DFT results

r²SCAN gives VCoPdPt (I-4m2) a unscreened plasma energy of free electrons of 3.92 eV, a lowest plasmon of 22.10 eV, a plasmonic quality −ε1/ε2 at 633 nm of 0.14, a sunlight absorbed by an opaque piece of 36 %, a daylight through a 10 nm film of 14 % and a width of hyperbolic range of 0.00 eV.